Calculated properties

compound  symmetry  system  theory  remark  result
InGaZnO4  P2/m  nitrogen-nitrogen pair (N_O–N_O), Ga and Zn ordered in rows, charge +3, spin 1/2, on the O site with 2 Ga and 2 Zn at a mean 1.99 Å and the O site with 1 Ga and 3 In at a mean 2.15 Å, about Cs symmetry, nucleus: O with 2 Ga at 1.83 to 1.89 Å and 2 Zn at 2.12 to 2.13 Å, 4.02 Å from the atom with the most spin  hybrid DFT (HSE06)  -  principal ¹⁷O hyperfine value (smallest in size) -1.54 MHz; principal ¹⁷O hyperfine value (middle in size) -1.60 MHz; principal ¹⁷O hyperfine value (largest in size) -10.2 MHz; core-polarization part of the isotropic ¹⁷O hyperfine coupling 2.27 MHz
Ti(NMe2)4 adsorbed on hydroxylated bixbyite Y2O3(111), with 3.1 bridging OH per nm²  -  coverage 0.52 per nm², intact  rev-vdW-DF2//r2SCAN+rVV10  not checked against measurements  adsorption energy (negative if bound) -1.34 eV